crystal, space group, system, theory, remark, work function [eV]
CuNi2Co (11-20), "R-3m, no. 166", 4.9 Å thick, PBEsol+SOC, -, 4.52
SnAuPd3 (001), "C2/c, no. 15", 6.9 Å thick, r²SCAN+SOC, -, 4.85
Ca3MgAg2, P4/mmm, "(101) surface, 10.4 Å film", GAM, -, 3.19
PdBaGe3 (100), "I4mm, no. 107", 6.8 Å thick, r²SCAN+SOC, -, 3.61
RhRu3 (100), "Imm2, no. 44", 4.0 Å thick, DFT (r2SCAN), -, 4.51
Ga2YLa (110), "P4/mmm, no. 123", 10.2 Å thick, DFT-PBEsol, -, 3.11
Pt2Hf2S3Se5, -, "Br-for-S substitution (site 1 of 3) in a sheet, 1 out of 9", DFT (r2SCAN), -, 5.19
Ga2Ca3Ge2 (010), "Immm, no. 71", 4.4 Å thick, DFT (r2SCAN), -, 2.98
RuHfSi (100), "Pnma, no. 62", 9.5 Å thick, DFT (r2SCAN), -, 4.78
Co6V7 (10-11), "R-3m, no. 166", 8.0 Å thick, r²SCAN+rVV10, -, 4.53
Cu5Ni6Ta (001), "P2/m, no. 10", 12.2 Å thick, DFT (r2SCAN), -, 4.84
Zn5Pd6Hf (010), "Cmmm, no. 65", 6.0 Å thick, DFT (r2SCAN), -, 4.49
Ga2IrSc (110), "Cmcm, no. 63", 11.5 Å thick, rMS-RPBEl, -, 3.36
Al2Zn4Sc3 (010), "C2/m, no. 12", 4.3 Å thick, DFT (r2SCAN), "doubtful: the cells may differ in a second way, such as a distortion that only some of them made, so their differences needn't come from the stated change", 4.18
Heusler AlCo2Zr (110), -, 8.5 Å thick, hybrid DFT (HSE06), doubtful, 3.78
ZrLaSi (100), "P4/nmm, no. 129", 4.3 Å thick, hybrid DFT (HSE06), -, 2.63
Al3Pt2 (11-20), "P-3m1, no. 164", 8.4 Å thick, r²SCAN+rVV10, -, 4.93
Mn3Sb, -, "(111) film, about 9 Å thick, with Fe for the outermost Mn", DFT-PBEsol, -, 4.44
GaPt3Sc4 (11-20), "R-3m, no. 166", 9.3 Å thick, DFT (r2SCAN), -, 3.66
Pt2Fe, -, "(10-10)-cut slab, thickness ~13 Å, Ru replacing the outermost Fe atoms", HISS, doubtful, 5.09
SnZrSe4, "C2/m, no. 12", "2D sheet, 1 ML", r²SCAN+D3(BJ), doubtful, 6.15
IrCr5 (110), "P4/mmm, no. 123", 6.0 Å thick, optB88-vdW, doubtful, 4.87
Rh2InSn, I4/mmm, "(100) surface, 4.4 Å film", rev-vdW-DF2, -, 4.74
Co3Fe2Mn (010), "Cmmm, no. 65", 8.0 Å thick, SOGGA, -, 4.93
Zn4Pd2Y (100), "P4_2/mnm, no. 136", 3.7 Å thick, optB88-vdW, -, 4.03
IrAl3, Pnma, "(010) surface, 11.5 Å film", DFT (r2SCAN), doubtful, 3.62
CoRuTa2Si2 (11-20), "R-3m, no. 166", 5.9 Å thick, DFT-PBEsol, -, 4.52
Ca5Sr4Ba4 (101), "I4/m, no. 87", 16.5 Å thick, SOGGA, -, 2.54
UAsS, P4/nmm, "(001) surface, 7.9 Å film", rVV10, -, 4.17
Mn2Ge, P63/mmc, "(10-10) surface, 3.6 Å film", DFT-PBEsol, -, 4.39
V7Ge (100), "I4/mmm, no. 139", 4.2 Å thick, hybrid DFT (HSE06), -, 4.31
Au2Al, -, "(001) film, about 11 Å thick, with Cu for the outermost Au", hybrid DFT (HSE06), -, 4.22